Computed values

formula	case	theory	remark	result
amorphous In-Ga-Zn oxide (In:Ga:Zn = 2:3:1)	Ga atom (bonded to 4 O; to 5 O without the defect; 2.14 Å from the defect) at an O vacancy holding one H (charge -1; as H on metal; the missing O was bonded to 1 In, 1 Ga and 2 Zn; nearest metals Zn at 1.8 Å, Zn at 1.9 Å, Ga at 2.1 Å, In at 2.4 Å and In at 3.4 Å)	HSE06 on r²SCAN geometries	such values missed their lab check; a learned potential made the glass; metals trap two of the electrons, and in HSE06 such forms are almost never as stable as charge +1	⁷¹Ga C_Q 48.6 MHz
non-crystalline Ga-Zn oxide of metal composition Ga:Zn = 2:1	Ga atom (bonded to 4 O at 1.78 to 1.91 Å), defect-free, quenched sample 7	LAK on r²SCAN geometries	such values missed their lab check; a learned potential made the glass	⁷¹Ga C_Q 20.8 MHz
non-crystalline In-Ga oxide of metal composition In:Ga = 3:1	Ga atom (bonded to 4 O at 1.80 to 1.93 Å), defect-free, quenched sample 5	r²SCAN with semicore states	such values missed their lab check; a learned potential made the glass	⁷¹Ga C_Q 26.1 MHz
non-crystalline In-Ga oxide of metal composition In:Ga = 1:5	Ga atom (bonded to 4 O; to 5 O without the defect; 2.16 Å from the defect) at an O vacancy (charge +2; the missing O was bonded to 3 Ga; nearest metals Ga at 1.9 Å, Ga at 2.2 Å, Ga at 2.8 Å, Ga at 3.0 Å and Ga at 3.3 Å)	HSE06 on r²SCAN geometries	such values missed their lab check; a learned potential made the glass; includes a lasting rearrangement of the glass	⁷¹Ga C_Q -16.0 MHz
InGaZnO4 (amorphous, low density, 5.24 g/cm³)	Ga atom (bonded to 5 O; 3.66 Å from the defect) at an O vacancy holding one H (charge -1; as H on metal; the missing O was bonded to 2 In and 1 Zn; nearest metals In at 1.5 Å, In at 1.8 Å, Zn at 2.1 Å, Ga at 3.3 Å and Zn at 3.5 Å)	HSE06 on r²SCAN geometries	such values missed their lab check; a learned potential made the glass; it may ionize in a larger cell; metals trap two of the electrons, and in HSE06 such forms are almost never as stable as charge +1	⁷¹Ga C_Q 14.3 MHz
non-crystalline In–Ga–Zn oxide with [In]:[Ga]:[Zn] = 1:3:6	Ga atom (bonded to 4 O at 1.83 to 1.91 Å) (the lower in coupling of 2 such), defect-free, quenched sample 5	r²SCAN with semicore states	such values missed their lab check; a learned potential made the glass	⁷¹Ga C_Q 11.9 MHz
amorphous Ga-Zn oxide (Ga:Zn = 1:2)	Ga atom (bonded to 4 O; 3.47 Å from the defect) at an O vacancy (charge 0; the missing O was bonded to 1 Ga and 2 Zn; nearest metals Zn at 1.3 Å, Ga at 1.6 Å, Zn at 1.7 Å, Zn at 3.4 Å and Ga at 3.5 Å)	HSE06 on r²SCAN geometries	such values missed their lab check; a learned potential made the glass	⁷¹Ga C_Q -18.3 MHz
non-crystalline In-Ga oxide of metal composition In:Ga = 1:2	Ga atom (neighbours O at 1.81, 1.89 and 1.92 Å; H at 1.54 Å; nearest metal Ga at 2.93 Å; 1.54 Å from the defect) at an O vacancy with two H 3.5 and 4.1 Å away (charge 0; as two H on metals; the missing O was bonded to 1 In and 2 Ga; the metals nearest to the vacant site are Ga at 2.0 Å, In at 2.0 Å, Ga at 2.3 Å, In at 3.0 Å and In at 3.5 Å)	r2SCAN	such values missed their lab check; a learned potential made the glass	⁷¹Ga C_Q -22.7 MHz; electric field gradient asymmetry parameter 0.81
Ga2O3 in the amorphous state	Ga atom (bonded to 4 O; 3.25 Å from the defect) at interstitial H (charge +1; as a hydroxyl; nearest metals Ga at 2.4 Å, Ga at 2.5 Å, Ga at 3.0 Å, Ga at 3.1 Å and Ga at 3.2 Å)	LAK on r²SCAN geometries	such values missed their lab check; a learned potential made the glass	⁷¹Ga C_Q 11.0 MHz
non-crystalline Ga-Zn oxide of metal composition Ga:Zn = 5:1	Ga atom (bonded to 4 O; 3.18 Å from the defect) at interstitial H (charge +1; as a hydroxyl; nearest metals Ga at 2.3 Å, Ga at 2.8 Å, Ga at 2.9 Å, Zn at 2.9 Å and Ga at 3.1 Å)	LAK on r²SCAN geometries	such values missed their lab check; a learned potential made the glass	⁷¹Ga C_Q -20.2 MHz
non-crystalline Ga-Zn oxide of metal composition Ga:Zn = 1:5	Ga atom (with a share of the trapped electrons; neighbours O at 1.86, 1.90 and 1.91 Å; nearest metal Zn at 2.40 Å; 1.45 Å from the defect) at an O vacancy (charge 0; the missing O was bonded to 1 Ga and 3 Zn; nearest metals Ga at 1.4 Å, Zn at 1.7 Å, Zn at 2.0 Å, Zn at 2.3 Å and Zn at 3.4 Å)	LAK on r²SCAN geometries	such values missed their lab check; a learned potential made the glass	⁷¹Ga C_Q -14.6 MHz; electric field gradient asymmetry parameter 0.14
non-crystalline In–Ga–Zn oxide with [In]:[Ga]:[Zn] = 3:2:1	Ga atom (bonded to 4 O at 1.83 to 1.89 Å) (the higher in coupling of 2 such), defect-free, quenched sample 7	LAK on r²SCAN geometries	such values missed their lab check; a learned potential made the glass	⁷¹Ga C_Q 16.1 MHz